Calculated properties

scandium copper indium oxide (ScCu2InO4) in C2/m, No. 12, +3% [001] uniaxial strain; GGA-PBEsol; mean transverse strain -0.713 %
Hf2Zr2C3N in R3m, +3% uniaxial strain along [0001]; GGA-PBEsol; mean transverse strain -0.592 %
ordered Ge0.5Si0.5O2 in P63, No. 173, +1.5% [0001] uniaxial strain; GGA-PBEsol; mean transverse strain -0.553 %
Cd6S2Se3Te in P31m, +1.2% uniaxial strain along [0001]; GGA-PBEsol; mean transverse strain -0.379 %
Fe-Co-Pt-Ni compound FeCoPtNi5 in P4/mmm, No. 123, -2.4% [110] uniaxial strain; GGA-PBE; mean transverse strain 0.676 %
vanadium dioxide in I4/mmm, No. 139, +3% [001] uniaxial strain; GGA-PBEsol; mean transverse strain -1.540 %
tantalum niobium tungsten carbide (TaNbWC3) in P3m1, No. 156, -1.5% [0001] uniaxial strain; r2SCAN meta-GGA; mean transverse strain 0.452 %
ScGa2AlO6 in R3, -1.2% uniaxial strain along [0001]; GGA-PBEsol; mean transverse strain 0.268 %
hafnium niobium aluminum carbide (Hf3Nb3Al2C4) in P-3m1, No. 164, +1.5% [0001] uniaxial strain; GGA-PBE; mean transverse strain -0.309 %
Ta3B2Si in P-3m1, No. 164, +2.4% [0001] uniaxial strain; DFT-LDA; mean transverse strain -0.823 %
hexagonal tungsten trioxide in P6/mmm, No. 191, -0.8% [0001] uniaxial strain; GGA-PBEsol; mean transverse strain 0.056 %
Ge2Au2Te5 in P-3m1, No. 164, -0.8% [1-100] uniaxial strain; rev-vdW-DF2; mean transverse strain 0.292 %